Calculated properties

Within harmonic transition-state theory on RPBE//rev-vdW-DF2, the reaction CH3CC* → CH3C* + C* on Ru(0001) is found to have a log10 of the forward rate constant in s⁻¹ (200 °C) of 3.0, a log10 of the forward rate constant in s⁻¹ (300 °C) of 4.7, a log10 of the forward rate constant in s⁻¹ (400 °C) of 5.9 and a log10 of the backward rate constant in s⁻¹ (300 °C, per site at unit coverages) of 1.8. Ag_1 on Ti(0001) was studied in GGA-PBEsol (remark: the program warned about an electronic state), where its distance to the nearest Ti atom (at the easiest hop's saddle) equals 2.69 Å, its height above the clean surface's outermost atom (at the easiest hop's saddle) equals 2.05 Å and its magnitude of its Hirshfeld spin moment (at the easiest hop's saddle) equals 0.02 μB. Within GGA-PBEsol, a pseudomorphic Al overlayer on W(100) (remark: the same calculation in r2SCAN+rVV10 missed its lab check on wetting) is found to have an energy per atom to add monolayer 1 from the unstrained bulk metal (negative if it wets) of -1.86 eV, an energy per atom to add monolayer 2 from the unstrained bulk metal of 0.10 eV, an energy per atom to add monolayer 3 from the unstrained bulk metal of -0.23 eV, a change in surface energy from the first monolayer, against the bulk metal of -2.99 J/m², a binding energy per atom of the first monolayer against free atoms (positive if bound) of 5.67 eV and an energy per atom to bury the first monolayer under the substrate's top layer of 2.41 eV. Within r²SCAN, an O atom (bonded to 3 Ga; 3.30 Å from the defect) at an O vacancy (charge +2; the missing O was bonded to 3 Ga; nearest metals Ga at 2.2 Å, Ga at 2.3 Å, Ga at 2.7 Å, Ga at 3.3 Å and Ga at 3.8 Å) in Ga₂O₃ with an amorphous structure (remark: such values missed their lab check; a learned potential made the glass) is found to have a quadrupole coupling C_Q of ¹⁷O of 5.58 MHz and a field-gradient asymmetry η of 0.35. thermal ALD of NiSi on Ni/Si-terminated NiSi(111) from NiCp(NO), then Si2Cl6, then H2 (doses: 10 Pa for 2 s then 100 Pa for 10 s then 100 Pa for 10 s, with 5 s purges) was studied in a mean-field microkinetic model on r2SCAN+rVV10//rev-vdW-DF2 (worse than guessing on published processes) (remark: this model missed its lab check; the model has no sink for the precursor's carbon, so any that stays limits growth; saturation is unsure, as dense layers rebuild the surface; self-limited growth, off the film's composition, with solid C favoured; not yet steady), where its net Ni growth per cycle (300 °C) equals 0.27 atoms/nm² and its net Si growth per cycle (300 °C) equals 0.00 atoms/nm². Within HSE06-D3//r2SCAN+rVV10, the AlCl₃/Si(100) adsorption system, bare p(2×2) substrate with buckled dimers (adsorbed without dissociation, 0.85/nm²) (remark: the same calculation in r2SCAN+rVV10 missed its lab check; counts from the monomer, though the vapour can be largely dimers) is found to have an adsorption energy (negative if bound) of -2.38 eV. The reaction MoO2Cl2 → MoOCl2* + O* at a full inhibitor layer of butanal (bound by butanal → C4H7O* + ½ H2; 5.9 per nm²), less one molecule per cell, on clean Mo(110) (simulation cell cross-section 1.54 nm²) was studied in r2SCAN+rVV10 (remark: the inhibitors move aside, over an unknown barrier), where its reacting Mo-O distance at the transition state (shorter of two) equals 2.87 Å and its reacting Mo-O distance at the transition state (longer of two) equals 3.40 Å. An O atom (bonded to 4 In; 3.23 Å from the defect) at an O vacancy (charge +2; the missing O was bonded to 4 In; nearest metals In at 2.1 Å, In at 2.2 Å, In at 2.3 Å, In at 2.7 Å and In at 3.5 Å) in In₂O₃ with an amorphous structure was studied in r²SCAN (remark: such values missed their lab check; a learned potential made the glass; the structure isn't a minimum in HSE06; includes a lasting rearrangement of the glass; the sign means little, as η is near 1), where its quadrupole coupling C_Q of ¹⁷O equals 2.48 MHz and its field-gradient asymmetry η equals 0.94. the Si(SiH₃)F₂-H + HO₂⁻ reaction (aqueous Si-H oxidation, cluster model of Si) (1 M etchant, +3 explicit H2O, multi-step oxidation) was studied in LC-ωPBE-D3(BJ)/SMD//B3LYP-D4 (remark: this method missed its lab check), where its Gibbs energy of the reactant complex relative to the separated reactants (25 °C) equals 20.4 kJ/mol, its Gibbs energy of the intermediate relative to the separated reactants (adduct, 25 °C) equals -44.8 kJ/mol, its Gibbs energy of the second transition state relative to the separated reactants (H-O forms, Si-H breaks, O-O breaks and H transfer, 25 °C) equals 44.3 kJ/mol and its Gibbs energy of the product complex relative to the separated reactants (25 °C) equals -499.6 kJ/mol. the gas-phase ion-pair formation e⁻ + c-Si5H10 → H9Si5⁺ (SMILES [SiH]1[SiH2][SiH2][SiH2][SiH2]1) + H⁻ + e⁻ (parent molecule: cyclopentasilane) was studied in B2GP-PLYP-D3(BJ)//ωB97X-D3(BJ) (remark: not checked against measurements), where its thermochemical threshold energy at 0 K equals 9.75 eV. A Ga atom (bonded to Cl, and to O of the surface) of intact adsorbed GaCl on hydroxylated α-Al₂O₃(0001) (15.3 bridging OH/nm²) (θ = 0.73 nm⁻²) was studied in HSE06 ΔSCF on r2SCAN+rVV10 geometries (remark: not checked against measurements; partly dissociated, with a bond stretched by over 18%), where its core-level Ga 2p3/2 binding-energy shift (relative to Ga bonded to Cl in gaseous GaCl) equals -3.72 eV. The reaction Ru(tmm)(CO)3 → Ru(tmm)(CO)2* + CO (Ru(tmm)(CO)3 = tricarbonyl(trimethylenemethane)ruthenium) at a full inhibitor layer of (dimethylamino)trimethylsilane (bound by SiMe3(NMe2) + H* → SiC3H9* + C2H7N; 0.7 per nm²) on methylated amorphous SiO2 (a model of SiOCH), with 2.8 Si-CH3 and 1.4 OH per nm² (1.45 nm² cell) was studied in HSE06-D3(BJ)//r2SCAN+rVV10 (remark: not checked against measurements; one patch of a glass that a learned potential made; the slab may have a lower form), where its transition-state energy (relative to the separated reactants) equals 1.30 eV, its activation barrier (from the adsorbed state) equals 1.93 eV, its shift of the transition-state energy by the inhibitor (inhibited less uninhibited surface, each at its best site) equals 0.15 eV, its reaction energy (from the separated reactants to the adsorbed products) equals 1.05 eV and its reaction energy (from the separated reactants to the separated products) equals 1.31 eV.